Calculations on the gas-phase protolysis GeCl4 + N2H4 → GeCl3NHNH2 + HCl with ωB97M-V//ωB97X-D3(BJ) yield an Eckart-barrier tunneling enhancement factor at the highest saddle point at 100 °C of 1, an Eckart-barrier tunneling enhancement factor at the highest saddle point at 200 °C of 1, an Eckart-barrier tunneling enhancement factor at the highest saddle point at 300 °C of 1 and an Eckart-barrier tunneling enhancement factor at the highest saddle point at 400 °C of 1.
Calculations on the protolytic elimination of HCl from RhCl3 + N2H4 to form Rh(NH2NH)Cl2 in the gas phase with ωB97M-V//ωB97X-D3(BJ) yield an Eckart-barrier tunneling enhancement factor at the highest saddle point at 100 °C of 1, an Eckart-barrier tunneling enhancement factor at the highest saddle point at 200 °C of 1, an Eckart-barrier tunneling enhancement factor at the highest saddle point at 300 °C of 1 and an Eckart-barrier tunneling enhancement factor at the highest saddle point at 400 °C of 1.
With ωB97M-V//ωB97X-D3(BJ), we obtain for the metathesis reaction TaF5 + Al(CH3)3 → Ta(CH3)F4 + Al(CH3)2F in the gas phase an Eckart-barrier tunneling enhancement factor at the highest saddle point at 100 °C of 1, an Eckart-barrier tunneling enhancement factor at the highest saddle point at 200 °C of 1, an Eckart-barrier tunneling enhancement factor at the highest saddle point at 300 °C of 1 and an Eckart-barrier tunneling enhancement factor at the highest saddle point at 400 °C of 1.
With ωB97M-V//ωB97X-D3(BJ) (ωB97X-V for some structures), we obtain for the gas-phase protolysis WCl6 + CH3CH(CH3)OH → W(CH3CH(CH3)O)Cl5 + HCl an Eckart-barrier tunneling enhancement factor at the highest saddle point at 100 °C of 1.4, an Eckart-barrier tunneling enhancement factor at the highest saddle point at 200 °C of 1.3, an Eckart-barrier tunneling enhancement factor at the highest saddle point at 300 °C of 1.2 and an Eckart-barrier tunneling enhancement factor at the highest saddle point at 400 °C of 1.1.
Calculations on the gas-phase addition reaction of OsO4 with NH3 giving OsO2(NH2O)(OH) with ωB97M-V//ωB97X-D3(BJ) yield an Eckart-barrier tunneling enhancement factor at the highest saddle point at 100 °C of 1.6, an Eckart-barrier tunneling enhancement factor at the highest saddle point at 200 °C of 1.3, an Eckart-barrier tunneling enhancement factor at the highest saddle point at 300 °C of 1.2 and an Eckart-barrier tunneling enhancement factor at the highest saddle point at 400 °C of 1.2.
With ωB97M-V//ωB97X-D3(BJ), we obtain for the oxidative addition reaction RhCl(CO)2 + H2O → RhH(OH)Cl(CO)2 in the gas phase an Eckart-barrier tunneling enhancement factor at the highest saddle point at 100 °C of 2.1, an Eckart-barrier tunneling enhancement factor at the highest saddle point at 200 °C of 1.6, an Eckart-barrier tunneling enhancement factor at the highest saddle point at 300 °C of 1.3 and an Eckart-barrier tunneling enhancement factor at the highest saddle point at 400 °C of 1.2.
With ωB97M-V//ωB97X-D3(BJ), we obtain for the metathesis reaction Zn(CH3)2 + SiH2Cl2 → Zn(CH3)Cl + SiH2ClCH3 in the gas phase an Eckart-barrier tunneling enhancement factor at the highest saddle point at 100 °C of 1, an Eckart-barrier tunneling enhancement factor at the highest saddle point at 200 °C of 1, an Eckart-barrier tunneling enhancement factor at the highest saddle point at 300 °C of 1 and an Eckart-barrier tunneling enhancement factor at the highest saddle point at 400 °C of 1.
Calculations on Al(CH3)3 + Si2H6 → Al(SiH3)(CH3)2 + SiH3CH3 (silylation, gas phase) with ωB97M-V//ωB97X-D3(BJ) yield an Eckart-barrier tunneling enhancement factor at the highest saddle point at 100 °C of 1.1, an Eckart-barrier tunneling enhancement factor at the highest saddle point at 200 °C of 1, an Eckart-barrier tunneling enhancement factor at the highest saddle point at 300 °C of 1 and an Eckart-barrier tunneling enhancement factor at the highest saddle point at 400 °C of 1.